When a Zn atom (bonded to 3 O; 3.51 Å from the defect) at an O vacancy (charge 0; the missing O was bonded to 2 Ga and 1 Zn; nearest metals Ga at 1.6 Å, Ga at 1.7 Å, Zn at 2.6 Å, Ga at 3.3 Å and Zn at 3.5 Å) in a-InGaZnO4 (low density, 5.24 g/cc) is calculated with HSE06 on r²SCAN geometries (remark: such values missed their lab check; a learned potential made the glass), the ⁶⁷Zn C_Q is 54.2 MHz.